A15 Ti3Pt
functional: r2SCAN+rVV10
remark: the magnetic order is undecided
net magnetization: 0.1 μ_B/atom

HgGa3Te2 [P3m1, no. 156]
functional: r2SCAN+rVV10
average volume per atom: 29 Å^3/atom

Tl2CuRhCl6 [R3, no. 146]
functional: r2SCAN+rVV10
D_calc: 5.51 g/cm³
cohesive energy per atom: 3.25 eV/atom

LiGdO2 [P21/m, no. 11]
functional: r2SCAN
maximum on-site magnetic moment: 6.84 Bohr magnetons
magnetization: 0.00 T
energy change from FM to the most stable non-FM ordering: -5.1 meV per magnetic atom